DFT results

Compound, Space group, Case, Functional, Theoretical width of the largest electronic gap close to EF [eV], Theoretical occupied-unoccupied gap [eV]
InAl3O6, R3, "neutral Al-on-In antisite, 40-atom cell", DFT (LDA), 3.804, 3.804
monoclinic SnGeS₃Se, C2/m, -, DFT-r2SCAN, 0.467, 0.467